Calculated properties

r²SCAN+rVV10 run on Si(001)-2×1 with adsorbed H on all spectator sites, gain peak (mostly the O-H stretch of OH bonded to Si) in the infrared difference spectrum (after less before, reacting groups only, field normal to the surface, 20 cm-1 line width) of the step H2O(g) → OH* + H* (at the two atoms of one dimer (bare Si and bare Ge)), slab model with a cell area of 2.4 nm² (remark: not checked against measurements; the product may have lower forms) finished: IR band strength gained per cell, quoted for a single line with the same peak height = 7.3 km/mol
r²SCAN+rVV10 run on hydroxylated m-HfO2(-111) with 2.3 terminal and 2.3 bridging OH groups per nm², gain peak (mostly the antisymmetric C-H stretch of CH3 bonded to Al) in the infrared difference spectrum (after less before, reacting groups only, field normal to the surface, 20 cm-1 line width) of the step O-H* + AlMe3 → O-AlMe2* + CH4, slab model with a cell area of 1.3 nm² (remark: not checked against measurements; the product may have lower forms) finished: IR band strength gained per cell, quoted for a single line with the same peak height = 9.1 km/mol